We ran PBEsol on Zn substituting for Ag in Ba5Ag2Sn (Fmmm) (1 in 8) and found that its average DOS within approximately ±0.4 eV of the Fermi level is 0.986 states/eV per atom.